Computed values

melonite (NiTe₂); rev-vdW-DF2; electronic DOS in a window of about ±0.2 eV centered on the Fermi energy: 0.553 states/eV per atom; average band velocity magnitude at EF: 6.016 10⁵ m/s; direction-averaged Drude plasma frequency: 5.230 eV; basal-plane Drude plasma energy ħω_p: 5.333 eV; c-axis unscreened plasma energy: 5.017 eV; product of resistivity and electron mean free path, averaged over directions: 12.42 10⁻¹⁶ Ω m²
WTiO4 (I-4m2), at 5 GPa; rSCAN; electronic DOS in a window of about ±0.2 eV centered on the Fermi energy: 0.268 states/eV per atom
LaLuGa₂S₆ (lanthanum lutetium gallium sulfide) (P4/mmm, No. 123); DFT (PBE); electronic DOS in a window of about ±0.2 eV centered on the Fermi energy: 0.249 states/eV per atom
Cu₃Se₂ (copper selenide) (P4̄2₁m, No. 113); DFT (PBE); electronic DOS in a window of about ±0.2 eV centered on the Fermi energy: 0.854 states/eV per atom
LaIr3Ge2 (P6/mmm); DFT (PBE); electronic DOS in a window of about ±0.2 eV centered on the Fermi energy: 0.341 states/eV per atom
Li₂Nb₂O₃Te₃ (R3, No. 146); DFT (PBEsol); electronic DOS in a window of about ±0.2 eV centered on the Fermi energy: 0.515 states/eV per atom
AuGaSeTe (R3m, No. 160); PBE+D3(BJ); electronic DOS in a window of about ±0.2 eV centered on the Fermi energy: 0.683 states/eV per atom; average band velocity magnitude at EF: 4.151 10⁵ m/s
1T-PtTe₂; r²SCAN+rVV10; electronic DOS in a window of about ±0.2 eV centered on the Fermi energy: 0.383 states/eV per atom; average band velocity magnitude at EF: 5.443 10⁵ m/s
Sn2CGe (Cm); revPBE+D3(BJ); electronic DOS in a window of about ±0.2 eV centered on the Fermi energy: 0.076 states/eV per atom
IrTe₂ (iridium telluride) (P3̄m1, No. 164), biaxial ε∥ = -1.5%, (112̄0) plane; r²SCAN+D3(BJ); electronic DOS in a window of about ±0.2 eV centered on the Fermi energy: 0.525 states/eV per atom; average band velocity magnitude at EF: 6.205 10⁵ m/s; total energy per atom referenced to zero strain: 3.282 meV per atom; average in-plane stress (tensile positive): -1.569 GPa
ScVPt2 (Amm2); DFT (PBEsol); electronic DOS in a window of about ±0.2 eV centered on the Fermi energy: 0.836 states/eV per atom; average band velocity magnitude at EF: 2.528 10⁵ m/s
Sn₂SiGe₃ (Imm2, No. 44), biaxial ε∥ = +1%, (001) plane; DFT (PBEsol); electronic DOS in a window of about ±0.2 eV centered on the Fermi energy: 0.064 states/eV per atom; total energy per atom referenced to zero strain: 1.465 meV per atom; average in-plane stress (tensile positive): 0.963 GPa
HfTi₃Si₄ (hafnium titanium silicide) (Pmm2, No. 25); PW91; electronic DOS in a window of about ±0.2 eV centered on the Fermi energy: 0.515 states/eV per atom
Bi2O3 (R-3c), on the lattice of Cr2O3; DFT-LDA; electronic DOS in a window of about ±0.2 eV centered on the Fermi energy: 0.062 states/eV per atom
intermetallic Ru₂NiAl (Fm3̄m, No. 225), under 8 GPa; revPBE; electronic DOS in a window of about ±0.2 eV centered on the Fermi energy: 1.088 states/eV per atom; average band velocity magnitude at EF: 2.822 10⁵ m/s
rhombohedral Bi (R3̄m, No. 166); DFT (PBEsol) (remark: doubtful: the average over energy may be far from the value at the Fermi level itself, and can even change the other way); electronic DOS in a window of about ±0.2 eV centered on the Fermi energy: 0.083 states/eV per atom